{"formula": "amorphous In-Ga-Zn oxide (In:Ga:Zn = 2:1:2)", "case": "O atom (bonded to 2 In and 1 Ga; 3.90 Å from the defect) at interstitial H (charge -1; as a hydroxyl; nearest metals Zn at 2.4 Å, In at 2.5 Å, Zn at 2.7 Å, In at 2.9 Å and In at 3.0 Å)", "xc": "HSE06 on r2SCAN geometries", "remark": "such values missed their lab check; a learned potential made the glass; it may ionize in a larger cell; metals trap two of the electrons, and in HSE06 such forms are almost never as stable as charge +1", "¹⁷O NMR quadrupolar coupling parameter C_Q [MHz]": 5.52}
{"formula": "an adlayer of C2H5 on Al-terminated D023-ZrAl3(110)", "case": "1.47 nm² cell", "xc": "rev-vdW-DF2", "remark": "the surface itself rearranges; may be far too high, as forms that rebuild the surface were set aside", "work function at an adsorbate density of 7.5 nm⁻² [eV]": 4.32, "mean Bader charge per adsorbate at 7.5 per nm² [e]": -0.70}
{"formula": "amorphous GaZnO_x (Ga/Zn = 1/5)", "case": "O atom (bonded to 4 Zn at 1.94 to 2.12 Å), melt-quench model no. 6, without defects", "xc": "LAK on r2SCAN geometries", "remark": "such values missed their lab check; a learned potential made the glass; the sign means little, as η is near 1", "¹⁷O NMR quadrupolar coupling parameter C_Q [MHz]": 1.29}
{"formula": "aqueous [WOF₅(OH)]²⁻/³⁻ couple", "xc": "r2SCAN-D4/SMD//B3LYP-D4 with no outer waters and a literature proton hydration energy", "remark": "the same calculation in ωB97M-V/SMD missed its lab check; the method's mean absolute error on like measurements is 0.26 V", "E°_red (vs. SHE) [V]": -2.32}
{"formula": "the reaction H2* → 2 H* on Co/Si-terminated CoSi(100) precovered with 8.5 Cl per nm²", "case": "1.17 nm² cell", "xc": "RPBE//rev-vdW-DF2", "remark": "the surface itself rearranges; the reactant is unbound in this method, so this means little", "forward activation barrier from the adsorbed reactant [eV]": 0.19}
{"formula": "monoclinic ZrO₂(1̄11) hydroxylated to 4.5 bridged OH groups/nm²", "case": "surface Zr atom (bonded to 6 O, and to Cl of the adsorbate; 1.3 Å below the adsorbate-free surface's top heavy atom) beside the adsorbed product of the step O-H* + AlMe2Cl → O-AlMeCl* + CH4, at a coverage of 0.75/nm²", "xc": "r2SCAN+rVV10", "remark": "the product may have lower forms", "shortest Zr–O bond [Å]": 2.02, "max. Zr-O bond distance [Å]": 2.27, "interatomic distance of the Zr-Cl bond (substrate to adsorbate) [Å]": 2.79}
{"formula": "amorphous In-Ga-Zn oxide (In:Ga:Zn = 2:1:3)", "case": "O atom (bonded to 2 In and 1 Zn at 1.96 to 2.14 Å), defect-free, quenched sample 3", "xc": "r2SCAN with semicore states", "remark": "such values missed their lab check; a learned potential made the glass", "¹⁷O NMR quadrupolar coupling parameter C_Q [MHz]": -3.59}
{"formula": "isolated Fe adatom at a close-packed step edge of Pt(100)", "xc": "transition-state theory on RPBE with r2SCAN+rVV10's prefactor", "remark": "the same calculation in r2SCAN+rVV10 missed its lab check on barriers", "hop frequency per pathway on the terrace at 25 °C [s⁻¹]": 1.9e-06, "hop frequency per pathway on the terrace at 100 °C [s⁻¹]": 0.0095, "hop frequency per pathway on the terrace at 250 °C [s⁻¹]": 160, "hop frequency per pathway on the terrace at 400 °C [s⁻¹]": 35000}
{"formula": "amorphous InZnO_x (In/Zn = 1/5)", "case": "O atom (bonded to 4 Zn; 3.26 Å from the defect) at an O vacancy holding one H (charge +1; as H on metal; the missing O was bonded to 4 Zn; nearest metals Zn at 1.9 Å, Zn at 2.0 Å, Zn at 2.1 Å, Zn at 3.1 Å and Zn at 3.1 Å)", "xc": "HSE06 on r2SCAN geometries", "remark": "such values missed their lab check; a learned potential made the glass", "¹⁷O NMR quadrupolar coupling parameter C_Q [MHz]": -1.37}
{"formula": "HfZrO₄", "sg": "Pc, no. 7", "case": "W_Hf-Si_Hf associate, polar orthorhombic phase, Hf and Zr in alternate (001) planes, charge 0, spin 1, about C1 symmetry, nucleus: O with 1 W at 2.08 Å, 2 Zr at 2.15 to 2.23 Å and 1 Hf at 2.24 Å, 2.08 Å from the atom with the most spin", "xc": "DD-PBE0 on HSE06 geometries", "isotropic ¹⁷O hyperfine constant A_iso [MHz]": 1.48, "axial component of the ¹⁷O hyperfine tensor, (A∥ − A_iso)/2 [MHz]": 1.96, "site spin magnetisation (Voronoi-cell integration) [electrons]": 0.065}
{"formula": "amorphous SiO₂ surface with OH at an areal density of 4.1 nm⁻²", "case": "C atom (in a molecule with no bond to the surface; bonded to 3 H and Si; one of 3 alike) of intact adsorbed SiMe3(NEt2), at a coverage of 0.69/nm²", "xc": "HSE06 ΔSCF on r2SCAN+rVV10 geometries", "remark": "not checked against measurements; one small patch, and a learned potential made the glass; the surface is metastable, as it has a lower form; at best metastable, as a reacted form is lower", "core-level C 1s binding-energy shift (relative to C bonded to 3 H and Si in gaseous SiMe3(NEt2)) [eV]": 0.00}
{"formula": "the sublimation 1/2 Mn2(C4H14NSi2)4(s) → MnC8H28N2Si4(g) (C4H14NSi2 has SMILES C[SiH](C)[N-][SiH](C)C)", "case": "molecular crystal, space group P-1, 1 formula unit per primitive cell", "xc": "rev-vdW-DF2", "remark": "this method missed its lab check on differences between like compounds; probably too high, as the crystal has no thermal expansion or disorder; the crystal's bond lengths may be wrong, to judge by measurements; a very soft mode may overstate the entropy and pressure", "S_gas − S_solid at 298 K and 1 bar [J/(mol K)]": 308}
{"formula": "an N vacancy near the interface of SiO2 on Si3N4 (model 2)", "case": "1.2 Å into the amorphous Si3N4 from interface 2, at a site bonded to 3 Si", "xc": "hybrid DFT (HSE06)", "remark": "one site in one model; the defect moves or rebonds away from this site; this method missed its lab check; includes rebonding", "mass-weighted displacement ΔQ between charge states +1 and -1 [amu^½ Å]": 13.9}
{"formula": "Ga dangling bond (backed by two As and one O) with Ge in place of the Ga near the interface of Al2O3 on cation-terminated In0.5Ga0.5As(001)", "case": "0.4 Å from interface 1 into the In₀.₅Ga₀.₅As, whose upper (001) face is cation-terminated and abuts Al₂O₃", "xc": "hybrid DFT (HSE06)", "remark": "one site in one model; a hybrid's energy for a metal is a doubtful reference; not checked against measurements", "passivation reaction energy (negative if exothermic) exchanging atoms with Ge and α-Ga (Fermi level at mid-gap of In0.5Ga0.5As) [eV]": 0.73}
{"formula": "initially bare β-Si3N4(10-10), after adsorbing 2.3 HBr per nm²", "case": "1.32 nm² cell", "xc": "r2SCAN+rVV10", "remark": "a rebuilt layer, which a real surface needn't reach; from a provisional projection", "back-bond strength as mean ICOHP before modification, Si–N bonds that stay intact at surface Si bonding to 1 added Br [eV]": -9.75, "average Si-N back-bond ICOHP after surface modification (unbroken bonds, surface Si with 1 added Br) [eV]": -8.06}
{"formula": "wurtzite GaN", "sg": "P63mc", "case": "Mn on Ga's site next to O on N's site, charge 0, spin 5/2, about Cs symmetry, nucleus: Ga with 4 N at 1.91 to 1.97 Å, 3.19 Å from the atom with the most spin, mean of 2 alike", "xc": "DD-PBE0 on HSE06 geometries", "nuclear quadrupole coupling constant (NQCC) of gallium-69 [MHz]": -8.30, "site spin magnetisation (Voronoi-cell integration) [electrons]": 0.008}
{"formula": "Te-doped diamond (Fd-3m) with [Te] = 1.4×10²¹ cm⁻³ (0.781 at.% on C sites)", "case": "periodic dopant array, charge state q = 0, cell fixed to the undoped r2SCAN lattice, local symmetry 3m, no SOC", "xc": "TASK on r2SCAN geometries", "remark": "not checked against measurements; another form is close in energy, and other methods may prefer it", "computed occupied–unoccupied gap of the doped cell on the sampled k-grid [eV]": 0.387}
{"formula": "4H-SiC", "sg": "P63mc", "case": "Ga on Si's site next to interstitial C, in its lowest form at each charge", "xc": "DD-r2SCAN", "remark": "not checked against measurements", "lowest principal value of the defect elastic dipole, q = +1, Fermi energy at the valence-band maximum (expansion positive) [eV]": 15.8, "middle eigenvalue of the elastic dipole tensor, charge state +1, EF at the valence band maximum (positive for lattice expansion) [eV]": 19.5, "most positive principal value of the elastic dipole tensor for charge state +1, Fermi level pinned at the VBM (positive for an expansive defect) [eV]": 29.6}
{"formula": "interstitial H in non-crystalline Sn-Zn oxide of metal ratio Sn:Zn = 1:2", "case": "realization no. 3 of the 154-atom cell", "xc": "HSE06 + transition-state theory with r2SCAN prefactors", "remark": "a learned potential made the glass; the activation energy is too high, to judge by measurements on In-Ga-Zn oxides", "activation energy of the defect's diffusivity at charge +1, 100 to 400 °C [eV]": 1.17, "log10 of the diffusion prefactor in cm²/s (charge +1, 100 to 400 °C)": -1.4}
{"formula": "solid Hf(C8H14NO2)2(NEt2)2 (C8H14NO2 has SMILES COCCN=C(C)C=C(C)[O-])", "case": "molecular crystal, space group P21/c, 4 formula units per primitive cell, hypothetical packing copied from the Zr analogue", "xc": "rev-vdW-DF2", "remark": "this method missed its lab check on differences between like compounds; this functional's sublimation energies depend on the pseudopotentials", "energy of sublimation in the static-lattice approximation [kJ mol⁻¹]": 158.8, "ΔH_subl at 298 K (est., static energy less 2RT) [kJ mol⁻¹]": 153.9, "intermolecular cohesive energy (molecules fixed in their crystal conformation) [kJ mol⁻¹]": 169.4, "energy change on relaxing an isolated molecule from its crystal geometry [kJ mol⁻¹]": -10.5}
{"formula": "gaseous GaF2Cl", "case": "name: chlorodifluorogallium", "xc": "binary-encounter-Bethe (BEB) theory on G0W0 levels//ωB97X-D3(BJ)", "remark": "not checked against measurements", "Maxwellian EII rate coefficient at kT_e = 2 eV [m³/s]": 5e-17, "Maxwellian EII rate coefficient at kT_e = 3 eV [m³/s]": 6.7e-16, "Maxwellian EII rate coefficient at kT_e = 5 eV [m³/s]": 6.2e-15, "Maxwellian EII rate coefficient at kT_e = 10 eV [m³/s]": 4.1e-14}
{"formula": "AlN", "sg": "P6₃mc, no. 186", "case": "mode I cleavage on (101̄4), wurtzite, cleavage between layers 0.38 Å apart, Al/Al terminations", "xc": "DFT (r2SCAN)", "remark": "may depend on the slab's thickness; on a k-mesh that may miss the band edges", "computed bandgap after rigid cleavage with the two halves far apart [eV]": 0.00}
{"formula": "gas-phase oxidative addition Rh(EtCp) + HF → RhH(EtCp)F", "xc": "CCSD(T)//ωB97X-D3(BJ)", "remark": "the same calculation in ωB97M-V missed its lab check on transition metals' reaction enthalpies", "298 K reaction enthalpy [kJ mol⁻¹]": -138.6}
{"formula": "aqueous [Ni(C6H18N4)(H2O)2]²⁺", "case": "octahedral, triplet, ligand bound by 4 amine N; ligand, in any protonation state: triethylenetetramine", "xc": "B3LYP-D4/C-PCM with no outer waters", "max. harmonic vib. freq. [1/cm]": 3828}
{"formula": "amorphous Ta₂O₅ surface with OH at an areal density of 4.7 nm⁻²", "case": "surface O atom (bonded to H and Ta, and to Al of the adsorbate; 2.2 Å below the adsorbate-free surface's top heavy atom) beside the adsorbed product of the step O-AlEt2* + H2O → O-AlEt(OH)* + C2H6 (earlier: AlEt3 monomer binds at O-H and loses Et as C2H6), at a coverage of 0.79/nm²", "xc": "r2SCAN+rVV10", "remark": "one small patch, and a learned potential made the glass; the surface is metastable, as it has a lower form; the product may have lower forms", "d(O–H) [Å]": 0.96, "d(O–Ta) [Å]": 2.12, "interatomic distance of the O-Al bond (substrate to adsorbate) [Å]": 1.87}
{"formula": "amorphous In-Ga oxide (In:Ga = 1:5)", "case": "O atom (bonded to 1 In and 2 Ga; 3.35 Å from the defect) at an O vacancy (charge +2; the missing O was bonded to 3 Ga; nearest metals Ga at 1.6 Å, Ga at 2.0 Å, Ga at 2.1 Å, In at 2.9 Å and Ga at 3.6 Å)", "xc": "LAK on r2SCAN geometries", "remark": "such values missed their lab check; a learned potential made the glass; the sign means little, as η is near 1", "¹⁷O NMR quadrupolar coupling parameter C_Q [MHz]": 3.47}
{"formula": "W-site Sb in amorphous Ru₄₆W₂₈N₂₆", "case": "site-averaged", "xc": "DFT (r2SCAN)", "remark": "not checked against measurements; a learned potential made the glass; some hops end in hardly any well; only 2 sites gave a value; sites were chosen for an easy hop of the host's atom", "energy barrier for hopping into an adjacent W vacancy [eV]": 1.25}
{"formula": "In₂O₃:Te (Ia-3, [Te] = 9.5×10²⁰ cm⁻³, 3.12% of In sites)", "case": "neutral dopants periodically arranged on sites of symmetry 3 with 6-fold oxygen coordination, undoped lattice constants from r2SCAN, SOC omitted", "xc": "HSE06 on r2SCAN geometries", "remark": "not checked against measurements; another form is close in energy, and other methods may prefer it", "Fermi energy measured from the bottom of the conduction band for rigid filling of the undoped host bands with as many electrons [eV]": 1.201, "Fermi-level DOS of the undoped crystal in the rigid-band approximation (RBA) at the same electron density n [per eV per cm³]": 1.5e+21}
{"formula": "the reaction SiCl4* → SiCl3* + Cl* on Si-terminated TaSi2(10-12) precovered with 6.5 I per nm²", "case": "1.53 nm² cell", "xc": "rev-vdW-DF2", "remark": "this method missed its lab check on clean surfaces' barriers; the surface itself rearranges; an adsorbed state may be short-lived; the barrier may be too high, as the path starts above the reactants' lowest state; the layer rearranges into a higher form than its reference, and a lower one may exist; the search may have missed a lower arrangement of the layer; DFT didn't follow the whole path", "forward activation barrier from the adsorbed reactant [eV]": 2.96}
{"formula": "amorphous SiO₂ on an amorphous InGaZnO₄ substrate", "case": "O atom (bonded to 2 Zn at 1.94 to 2.06 Å, 1 Ga at 1.97 Å and 1 In at 2.14 Å; 2.8 Å from the defect's centre; 3.4 Å into the amorphous InGaZnO4 from the interface) at an O vacancy with added N (charge -1; 0.9 Å into the amorphous InGaZnO4 from the interface) in a stack", "xc": "hybrid DFT (HSE06)", "remark": "one small model of the interface", "IAO-derived net atomic charge q(O) in the ground state [e]": -1.05}
{"formula": "amorphous InGaO_x (In/Ga = 2/1)", "case": "O atom (bonded to 3 In and 1 Ga; 3.59 Å from the defect) at interstitial H (charge +1; as a hydroxyl; nearest metals In at 2.3 Å, Ga at 2.4 Å, Ga at 2.7 Å, In at 3.0 Å and In at 3.2 Å)", "xc": "LAK on r2SCAN geometries", "remark": "such values missed their lab check; a learned potential made the glass", "¹⁷O NMR quadrupolar coupling parameter C_Q [MHz]": -1.99}
{"formula": "amorphous In-Ga-Zn-O (In:Ga:Zn = 3:2:1)", "case": "O atom (neighbours Ga at 1.81 Å (which has 4 O), Ga at 1.85 Å (4 O), Zn at 1.96 Å (4 O)), no defects, quench #7, broadening = 1 eV, energy calibrated to expt. ZnO peak", "xc": "r2SCAN with half a core hole", "remark": "such values missed their lab check; a learned potential made the glass", "rising-edge energy at 0.25 Mb in the O K-edge absorption spectrum [eV]": 532.92, "O K-edge XAS intensity-weighted average energy (IWAE, 528–548 eV) [eV]": 539.37, "E_peak of the O K-edge absorption (single peak) [eV]": 538.4}